amorphous In-Ga oxide (In:Ga = 2:1), O atom (bonded to 1 In and 2 Ga; 2.76 Å from the defect) at an O vacancy (charge +2; the missing O was bonded to 1 In and 2 Ga; nearest metals Ga at 2.1 Å, Ga at 2.2 Å, In at 2.3 Å, Ga at 3.2 Å and In at 3.5 Å)
functional: DFT (r2SCAN)
remark: not checked against measurements; a learned potential made the glass; without the cell's charged background, about 0.2 eV higher per unit of positive charge; with the core hole its sign may differ
initial-state O 1s binding-energy shift (relative to its element's mean in the defect-free film): -0.10 eV
initial-state O 1s binding-energy shift (relative to the same atom without the defect): 0.41 eV

In-Ga-Zn oxide (amorphous, 2:1:1 metal atomic ratio), O atom (bonded to 2 In and 2 Zn; 3.07 Å from the defect) at an O vacancy holding one H (charge +1; as H on metal; the missing O was bonded to 3 In and 1 Zn; nearest metals In at 2.0 Å, Zn at 2.0 Å, In at 2.3 Å, In at 2.4 Å and Ga at 3.2 Å)
functional: DFT (r2SCAN)
remark: not checked against measurements; a learned potential made the glass; without the cell's charged background, about 0.2 eV higher per unit of positive charge; with the core hole its sign may differ
initial-state O 1s binding-energy shift (relative to its element's mean in the defect-free film): -0.38 eV
initial-state O 1s binding-energy shift (relative to the same atom without the defect): 0.08 eV

amorphous ternary oxide containing gallium and zinc in a mole ratio of 1 to 5, O atom (bonded to 1 Ga and 3 Zn; 3.02 Å from the defect) at interstitial H (charge -1; as a hydroxyl; nearest metals Zn at 2.4 Å, Zn at 2.4 Å, Zn at 2.5 Å, Ga at 2.6 Å and Zn at 2.8 Å)
functional: DFT (r2SCAN)
remark: not checked against measurements; a learned potential made the glass; metals trap two of the electrons, and in HSE06 such forms are almost never as stable as charge +1; without the cell's charged background, about 0.2 eV higher per unit of positive charge; with the core hole its sign may differ
initial-state O 1s binding-energy shift (relative to its element's mean in the defect-free film): -0.34 eV
initial-state O 1s binding-energy shift (relative to the same atom without the defect): 0.06 eV

amorphous ternary oxide containing indium and gallium in a mole ratio of 1 to 5, O atom (bonded to 3 Ga; 3.74 Å from the defect) at interstitial H (charge -1; as a hydroxyl; nearest metals Ga at 2.6 Å, Ga at 2.6 Å, Ga at 2.8 Å, Ga at 2.8 Å and In at 3.0 Å)
functional: DFT (r2SCAN)
remark: not checked against measurements; a learned potential made the glass; the structure isn't a minimum in HSE06; metals trap two of the electrons, and in HSE06 such forms are almost never as stable as charge +1; includes a lasting rearrangement of the glass; without the cell's charged background, about 0.2 eV higher per unit of positive charge; with the core hole its sign may differ
initial-state O 1s binding-energy shift (relative to its element's mean in the defect-free film): 0.59 eV
initial-state O 1s binding-energy shift (relative to the same atom without the defect): -0.19 eV

In-Ga-Zn oxide (amorphous, 1:2:1 metal atomic ratio), O atom (bonded to 1 In, 1 Ga and 1 Zn; 3.54 Å from the defect) at an O vacancy (charge +2; the missing O was bonded to 2 In, 1 Ga and 1 Zn; nearest metals In at 2.3 Å, In at 2.5 Å, Ga at 2.5 Å, Zn at 2.5 Å and In at 3.3 Å)
functional: DFT (r2SCAN)
remark: not checked against measurements; a learned potential made the glass; without the cell's charged background, about 0.2 eV higher per unit of positive charge; with the core hole its sign may differ
initial-state O 1s binding-energy shift (relative to its element's mean in the defect-free film): -0.08 eV
initial-state O 1s binding-energy shift (relative to the same atom without the defect): 0.18 eV

amorphous ternary oxide containing indium and gallium in a mole ratio of 1 to 1, O atom (bonded to 1 In and 2 Ga; 3.33 Å from the defect) at interstitial H (charge +1; as a hydroxyl; nearest metals In at 2.7 Å, In at 2.7 Å, In at 2.8 Å, Ga at 3.0 Å and Ga at 3.4 Å)
functional: DFT (r2SCAN)
remark: not checked against measurements; a learned potential made the glass; without the cell's charged background, about 0.2 eV higher per unit of positive charge; with the core hole its sign may differ
initial-state O 1s binding-energy shift (relative to its element's mean in the defect-free film): 0.21 eV
initial-state O 1s binding-energy shift (relative to the same atom without the defect): 0.06 eV

In-Ga-Zn oxide (amorphous, 3:2:1 metal atomic ratio), O atom (neighbours Ga at 1.82 Å (which has 4 O), Zn at 1.95 Å (4 O), In at 2.10 Å (6 O); 3.83 Å from the defect) at an O vacancy holding one H (charge -1; as H on metal; the missing O was bonded to 1 In and 2 Ga; nearest metals Ga at 1.8 Å, In at 2.4 Å, Ga at 2.8 Å, In at 3.4 Å and Ga at 3.5 Å)
functional: DFT (r2SCAN)
remark: not checked against measurements; a learned potential made the glass; it may ionize in a larger cell; metals trap two of the electrons, and in HSE06 such forms are almost never as stable as charge +1; without the cell's charged background, about 0.2 eV higher per unit of positive charge; with the core hole its sign may differ
initial-state O 1s binding-energy shift (relative to its element's mean in the defect-free film): 0.02 eV
initial-state O 1s binding-energy shift (relative to the same atom without the defect): -0.37 eV

amorphous In-Zn oxide (In:Zn = 2:1), O atom (bonded to 3 In and 1 Zn; 2.74 Å from the defect) at interstitial H (charge +1; as a hydroxyl; nearest metals Zn at 2.4 Å, In at 2.5 Å, In at 2.6 Å, In at 2.7 Å and Zn at 2.8 Å)
functional: DFT (r2SCAN)
remark: not checked against measurements; a learned potential made the glass; without the cell's charged background, about 0.2 eV higher per unit of positive charge; with the core hole its sign may differ
initial-state O 1s binding-energy shift (relative to its element's mean in the defect-free film): -0.20 eV
initial-state O 1s binding-energy shift (relative to the same atom without the defect): 0.12 eV

amorphous ternary oxide containing indium and zinc in a mole ratio of 5 to 1, O atom (bonded to 3 In and 1 Zn; 3.74 Å from the defect) at interstitial H (charge -1; as H on metal; nearest metals In at 1.8 Å, Zn at 1.9 Å, In at 2.8 Å, Zn at 2.9 Å and In at 2.9 Å)
functional: DFT (r2SCAN)
remark: not checked against measurements; a learned potential made the glass; usually not the lowest form at this charge; without the cell's charged background, about 0.2 eV higher per unit of positive charge; with the core hole its sign may differ
initial-state O 1s binding-energy shift (relative to its element's mean in the defect-free film): -0.17 eV
initial-state O 1s binding-energy shift (relative to the same atom without the defect): 0.00 eV

In-Ga-Zn oxide (amorphous, 1:1:2 metal atomic ratio), O atom (neighbours Ga at 1.86 Å (which has 4 O), In at 2.09 Å (5 O), In at 2.19 Å (6 O); 2.49 Å from the defect) at interstitial H (charge -1; as H on metal; nearest metals Zn at 1.6 Å, In at 1.9 Å, Ga at 2.5 Å, Ga at 3.0 Å and Ga at 3.4 Å)
functional: DFT (r2SCAN)
remark: not checked against measurements; a learned potential made the glass; usually not the lowest form at this charge; includes a lasting rearrangement of the glass; without the cell's charged background, about 0.2 eV higher per unit of positive charge; with the core hole its sign may differ
initial-state O 1s binding-energy shift (relative to its element's mean in the defect-free film): -0.40 eV
initial-state O 1s binding-energy shift (relative to the same atom without the defect): -0.56 eV

amorphous ternary oxide containing gallium and zinc in a mole ratio of 5 to 1, O atom (bonded to 2 Ga and 1 Zn; 2.02 Å from the defect) at interstitial H (charge -1; as a hydroxyl; nearest metals Ga at 2.4 Å, Ga at 2.5 Å, Ga at 2.5 Å, Ga at 2.7 Å and Ga at 2.9 Å)
functional: DFT (r2SCAN)
remark: not checked against measurements; a learned potential made the glass; metals trap two of the electrons; includes a lasting rearrangement of the glass; without the cell's charged background, about 0.2 eV higher per unit of positive charge; with the core hole its sign may differ
initial-state O 1s binding-energy shift (relative to its element's mean in the defect-free film): 0.41 eV
initial-state O 1s binding-energy shift (relative to the same atom without the defect): 0.12 eV

amorphous ternary oxide containing gallium and zinc in a mole ratio of 1 to 2, O atom (bonded to 1 Ga and 2 Zn; 3.24 Å from the defect) at an O vacancy holding one H (charge +1; as H on metal; the missing O was bonded to 1 Ga and 3 Zn; nearest metals Ga at 1.8 Å, Zn at 2.0 Å, Zn at 2.3 Å, Zn at 3.1 Å and Ga at 3.4 Å)
functional: DFT (r2SCAN)
remark: not checked against measurements; a learned potential made the glass; includes a lasting rearrangement of the glass; without the cell's charged background, about 0.2 eV higher per unit of positive charge; with the core hole its sign may differ
initial-state O 1s binding-energy shift (relative to its element's mean in the defect-free film): 0.67 eV
initial-state O 1s binding-energy shift (relative to the same atom without the defect): 0.41 eV

amorphous phase of InGaZnO4 (3 K/ps quench), O atom (bonded to 1 In, 1 Ga and 1 Zn; 3.60 Å from the defect) at interstitial H (charge -1; as H on metal; nearest metals Zn at 1.6 Å, Ga at 1.7 Å, Zn at 3.0 Å, Ga at 3.2 Å and In at 3.3 Å)
functional: DFT (r2SCAN)
remark: not checked against measurements; a learned potential made the glass; usually not the lowest form at this charge; without the cell's charged background, about 0.2 eV higher per unit of positive charge; with the core hole its sign may differ
initial-state O 1s binding-energy shift (relative to its element's mean in the defect-free film): 0.51 eV
initial-state O 1s binding-energy shift (relative to the same atom without the defect): -0.01 eV

In-Ga-Zn oxide (amorphous, 1:4:1 metal atomic ratio), O atom (bonded to 1 In and 2 Ga; 3.85 Å from the defect) at an O vacancy (charge +2; the missing O was bonded to 2 Ga and 1 Zn; nearest metals Ga at 2.3 Å, Zn at 2.4 Å, Ga at 2.6 Å, Ga at 3.5 Å and Ga at 3.6 Å)
functional: DFT (r2SCAN)
remark: not checked against measurements; a learned potential made the glass; without the cell's charged background, about 0.2 eV higher per unit of positive charge; with the core hole its sign may differ
initial-state O 1s binding-energy shift (relative to its element's mean in the defect-free film): 0.61 eV
initial-state O 1s binding-energy shift (relative to the same atom without the defect): 0.01 eV

amorphous ternary oxide containing indium and zinc in a mole ratio of 1 to 2, O atom (bonded to 1 In and 3 Zn; to 4 Zn without the defect; 3.24 Å from the defect) at interstitial H (charge -1; as a hydroxyl; nearest metals Zn at 2.4 Å, Zn at 2.4 Å, In at 2.6 Å, In at 2.7 Å and Zn at 2.7 Å)
functional: DFT (r2SCAN)
remark: not checked against measurements; a learned potential made the glass; it may ionize in a larger cell; metals trap two of the electrons, and in HSE06 such forms are almost never as stable as charge +1; includes a lasting rearrangement of the glass; without the cell's charged background, about 0.2 eV higher per unit of positive charge; with the core hole its sign may differ
initial-state O 1s binding-energy shift (relative to its element's mean in the defect-free film): -0.42 eV
initial-state O 1s binding-energy shift (relative to the same atom without the defect): -0.16 eV

In-Ga-Zn oxide (amorphous, 2:1:2 metal atomic ratio), O atom (bonded to 1 In and 3 Zn; 3.49 Å from the defect) at an O vacancy holding two H (charge +2; as one H on metal and a hydroxyl; the missing O was bonded to 3 In and 1 Zn; nearest metals Zn at 1.9 Å, In at 2.1 Å, In at 2.2 Å, Ga at 3.7 Å and In at 3.8 Å)
functional: DFT (r2SCAN)
remark: not checked against measurements; a learned potential made the glass; without the cell's charged background, about 0.2 eV higher per unit of positive charge; with the core hole its sign may differ
initial-state O 1s binding-energy shift (relative to its element's mean in the defect-free film): 0.12 eV
initial-state O 1s binding-energy shift (relative to the same atom without the defect): -0.19 eV